With DFT (PBEsol), we obtain for a sheet of CuAlTe2 (+6% uniaxial strain in its plane, at right angles to a shortest lattice vector) a hole conductivity effective mass (directional harmonic mean) of 0.376 m0, an E_strained − E_unstrained of 23.90 meV atom⁻¹ and a 2D uniaxial stress σ (positive in tension) of 2.959 N/m.
Calculations on rhombohedral Al4C3 (space group R-3m) (+1.2% biaxial strain in the (11-20) plane) with r2SCAN meta-GGA yield a hole conductivity effective mass (directional harmonic mean) of 0.692 m0.
With DFT (PBEsol), we obtain for ordered Sn0.25Ge0.25Si0.5O2 (space group Imm2) (-2% (010) biaxial strain) a hole conductivity effective mass (directional harmonic mean) of 1.330 m0 and an average in-plane stress (tensile positive) of -15.54 GPa.
Calculations on ordered In0.25Al0.75N (space group P3m1) (P = 4 GPa) with DFT (PBEsol) yield a hole conductivity effective mass (directional harmonic mean) of 0.709 m0.
With rev-vdW-DF2, we obtain for WMoTe4 (space group P-6m2) (remark: doubtful) a hole conductivity effective mass (directional harmonic mean) of 1.445 m0.
With vdW-DF-cx, we obtain for LiZnNbO4 (space group P4122) a hole conductivity effective mass (directional harmonic mean) of 2.551 m0.
With DFT (PBE), we obtain for ScCu2InO4 (space group P2/m) (remark: doubtful) a hole conductivity effective mass (directional harmonic mean) of 4.185 m0.
Calculations on ordered AlP0.6As0.4 (space group R3m) with DFT (PBEsol) yield a hole conductivity effective mass (directional harmonic mean) of 0.301 m0.